* YScPd2 (Fm-3m, cubic), at the lattice parameters of YScCu2: PBEsol+DMFT largest persistent d-electron local moment in the paramagnet 0.000 μ_B, largest unscreened (instantaneous) d-shell local moment 0.753 μ_B, quasiparticle mass enhancement factor m*/m_b 1.007
* Pt4NbV3 (I4/mmm, tetragonal): HSEsol volume per atom 14.1 A^3/atom
* 1T-PdSe2 (P-3m1), at 5 GPa: PBEsol+DMFT largest persistent d-electron local moment in the paramagnet 0.033 μ_B, largest unscreened (instantaneous) d-shell local moment 0.936 μ_B, quasiparticle mass enhancement factor m*/m_b 1.031
* Mg2PbS3 (P-3m1, trigonal): PBEsol (remark: without LO-TO splitting) highest-frequency Γ mode without LO–TO splitting 339 1/cm
* PdAu2Zn (I-4m2, tetragonal), at the lattice parameters of NiAu2Zn: HSE06 mean density of states in a window of roughly ±0.2 eV centred on E_F 0.195 states/eV per atom, mean Fermi velocity ⟨v_F⟩ 13.59 10⁵ m/s
* AlBAs2 (R3m), -2% uniaxial strain along [1-100]: CHGNet 0.3.0 (machine-learned potential) (remark: doubtful: it relaxed to a cell whose proportions differ from the given one's by over 8%) lowest zone-centre optic mode frequency (negative when imaginary) 61.67 1/cm
* Co4AgRuAl4 (P2/m, monoclinic): r²SCAN mean density of states in a window of roughly ±0.4 eV centred on E_F 0.519 states/eV per atom, spin polarization ratio near the Fermi energy -19.12 %, highest spin moment of any atom 1.816 μ_B
* CdHgO2 (I-42d, tetragonal): HSE06 E_form -0.56 eV per atom